First-principles data

Compound  Space group  Case  Method  Remark  Result
RuNbP  Pnma, no. 62  (010) surface, t_film = 5.6 Å  DFT-HSE06  -  work function 4.4 eV
layered perovskite TiLaNaO4  -  substitutional S on the O site (5-fold site), x_S = 6.25%  DFT-HSE06  -  a 3.816 Å; cell parameter along the c axis 13.19 Å; average distance from the impurity site to its closest neighbour 2.683 Å; volume change per atom 4.325 %
SnIrSe  P21/c, no. 14  -  DFT-r2SCAN  -  CBM effective mass 2.07 m_e
CuSbTe  P213, no. 198  -  DFT-HSE06  -  D(E) averaged from about 0.4 eV below to about 0.4 eV above EF 0.449 states/eV per atom
Co2MoNbSi2  Pmn21, no. 31  -  TM  doubtful: it includes the strain energy of another functional's geometry  E_f -0.7 eV/atom
GeSi5  R32, no. 155  (0001) surface, film thickness: 12.7 Å, termination: H  DFT-PBEsol  -  computed minimum direct energy gap 1.065 eV
VHf3N4  R-3m, no. 166  substitutional Nb on the Hf site (site 1 of 3), x_Nb = 5.56%  HSE03  doubtful: the cell isn't fully relaxed  D(E) averaged from about 0.4 eV below to about 0.4 eV above EF 0.314 states/eV per atom
ScAlNb2O8  Cm  neutral Nb interstitial, 36-atom cell  DFT-PBEsol  doubtful: the moment doesn't fit the electron count, so bands are partly filled on this k-mesh  M_tot per cell 0.845 μB; largest local magnetic moment (spin contribution) 0.125 μB